DFT results

crystal, system, theory, remark, energy of the heaped or upright form less the flat-lying form [eV]
5-atom Bi cluster on clean W2N(001) in the tetragonal β-Mo2N structure type, prior to any reaction with the substrate, RPBE, "the same calculation in r2SCAN+rVV10 missed its lab check; a much lower form may have been missed; the surface is metastable, as it has a lower form", 3.36
Co_3 cluster supported on a WS2 monolayer, prior to any reaction with the substrate, GGA-PBEsol, the same calculation in r2SCAN+rVV10 missed its lab check; rests on an intact structure that is metastable against reacting with the surface, 0.78
W_6 cluster supported on a MoSe2 monolayer, prior to any reaction with the substrate, GGA-PBEsol, the same calculation in r2SCAN+rVV10 missed its lab check, -3.27
a 4-atom Cu cluster on bare β-Mo2N(001), unreacted with the surface, GGA-PBEsol, "the same calculation in r2SCAN+rVV10 missed its lab check; the heaped form may be barely stable, or a saddle", 1.65